Calculated properties

BaGa2Te4 (Cccm) by r2SCAN -> density 5.180 g/cm³, mean distance to the nearest neighbour 2.774 Å, lattice constant a 6.791 Å, lattice constant b 12.16 Å, lattice constant c 12.22 Å, mean distance from the Ba site to its 8 nearest neighbours 3.620 Å